DFT results

- InSb3Se6 [P21/m]: DD-RSH-CAM with spin-orbit coupling calculated bandgap difference (lowest direct − fundamental, DD-RSH-CAM) 0.07 eV
- LaB3O6 [C2/c]: DD-RSH-CAM with spin-orbit coupling calculated bandgap difference (lowest direct − fundamental, DD-RSH-CAM) 0.01 eV
- BF7S [Pnma]: DD-RSH-CAM calculated bandgap difference (lowest direct − fundamental, DD-RSH-CAM) 0.02 eV
- O9Sc4Sr3 [R3]: DD-RSH-CAM with spin-orbit coupling calculated bandgap difference (lowest direct − fundamental, DD-RSH-CAM) 0.06 eV
- monoclinic LaO4Ta: DD-RSH-CAM with spin-orbit coupling calculated bandgap difference (lowest direct − fundamental, DD-RSH-CAM) 0.09 eV
- AlInO6Zn3 [R3m]: DD-RSH-CAM with spin-orbit coupling calculated bandgap difference (lowest direct − fundamental, DD-RSH-CAM) 0.00 eV
- AsCdInS [R3m]: DD-RSH-CAM with spin-orbit coupling calculated bandgap difference (lowest direct − fundamental, DD-RSH-CAM) 0.00 eV
- La2O7Sn2 [Fd-3m]: DD-RSH-CAM with spin-orbit coupling calculated bandgap difference (lowest direct − fundamental, DD-RSH-CAM) 0.00 eV